Calculated properties

1. palmierite-type Sr3P2O8: r2SCAN meta-GGA calculated smallest direct band-gap energy Eg,dir 6.61 eV
2. SnF4 (tin fluoride) (I4/mmm, no. 139), at 600 kelvin: r2SCAN+rVV10 phonon frequency at 50% of cumulative κ_lat (grain size 100 nm) 81 1/cm, phonon frequency at 90% of cumulative κ_lat (grain size 100 nm) 205 1/cm
3. Ti-Cu compound TiCu2 (Cmcm, no. 63), at 300 kelvin: r2SCAN meta-GGA (remark: metallic, and in good metals electrons carry most of the heat; the lattice part leaves out scattering by electrons, so may be too high) κL 8.4 W/(m·K), phonon thermal conductivity of the isotopically pure crystal 8.6 W/(m·K), κ_lat (grain size 100 nm) 6.8 W/(m·K), lattice component of thermal diffusivity 2.8 mm²/s, heat capacity at constant volume (Cv) 2.95 MJ/(m³ K), heat-capacity-weighted anharmonic linewidth (% of frequency) 1.0
4. Gd3NiAlS7 (P63), at 600 K: r2SCAN meta-GGA grain-interior phonon thermal conductivity parallel to a at 100 nm grain size 0.73 W/(m·K), κL ∥ b (within one 100 nm grain) 0.73 W/(m·K), single-grain lattice thermal conductivity κl (c axis, 100 nm grain) 1.1 W/(m·K)
5. Cu3CdTi4O12 (copper cadmium titanium oxide) (Im-3, no. 204): r2SCAN and HSE06 frequency of the most intense IR-active phonon 113 1/cm, highest infrared intensity among the vibrational modes 8713 km/mol, infrared intensity sum 37124 km/mol, ωLO,max 778 1/cm
6. kravtsovite (Ag2PdS), p-type conduction: HSE06 + spin-orbit coupling thermoelectric power (TEP) at 300 K with doping of 1e+18 per cubic centimetre 2 uV/K, thermoelectric power (TEP) at 300 K with doping of 1e+19 per cubic centimetre 2 uV/K, thermoelectric power (TEP) at 300 K with doping of 1e+20 per cubic centimetre 2 uV/K, thermoelectric power (TEP) at 300 K with doping of 1e+21 per cubic centimetre 7 uV/K
7. MgZnNiTi3O9 (P3), at 600 K: r2SCAN+U upper cut-off frequency enclosing 50% of the integrated spectral thermal conductivity κ(ω) 81 1/cm, upper cut-off frequency enclosing 90% of the integrated spectral thermal conductivity κ(ω) 188 1/cm
8. BaMg2Ge2 (I4/mmm), electrons: HSE06 + spin-orbit coupling thermoelectric power (TEP) at 300 K with doping of 1e+18 per cubic centimetre 0 uV/K, thermoelectric power (TEP) at 300 K with doping of 1e+19 per cubic centimetre 0 uV/K, thermoelectric power (TEP) at 300 K with doping of 1e+20 per cubic centimetre -2 uV/K, thermoelectric power (TEP) at 300 K with doping of 1e+21 per cubic centimetre -25 uV/K